compound; case; functional; remark; result
N2H4* → NH2NH* + H* on Mo(110) precovered with 8.9 Cl/nm²; 1.12 nm² surface supercell; optB88-vdW//rev-vdW-DF2; "the same calculation in rev-vdW-DF2 missed its lab check on clean surfaces' barriers; the barrier may be too high, as the path starts above the reactants' lowest state; the layer rearranges into a higher form than its reference, and a lower one may exist"; "apparent activation energy relative to the gas-phase reactant 0.67 eV; transition-state destabilization relative to the clean surface, both energies referenced to the gas (positive = less stable) 1.76 eV"
RuO3* → RuO2* + O* on Ru(0001) precovered with 5.9 I/nm²; 1.02 nm² surface supercell; RPBE//rev-vdW-DF2; "the saddle has no imaginary mode on a rigid slab; any barrier to entering the layer is left out"; apparent activation energy relative to the gas-phase reactant -1.00 eV